Computed values

| Formula | Space group | System | Method | Computed lowest direct bandgap [eV] |
|---|---|---|---|---|
| HfZrPtSe6 | Cm, No. 8 | 2D sheet, 2-layer slab | mBEEF | 1.014 |